Computed values

Calculations on rhombohedral GeNb(PO4)3 (R3c, No. 161) with r2SCAN meta-GGA yield a powder SHG coefficient of 2.06 pm/V, a maximum SHG coefficient d for parallel pump and harmonic polarizations of 3.02 pm/V and a Miller's rule coefficient Δ of 0.220 pm/V.